{"formula": "MnGaGe", "sg": "P4/nmm", "case": "Ni substituting for Ga, 1 in 8", "xc": "HSE06", "DOS near EF (about ±0.4 eV) [states/eV per atom]": 0.316, "spin polarization ratio near the Fermi energy [%]": -25.18, "maximum local spin moment [μB]": 3.512}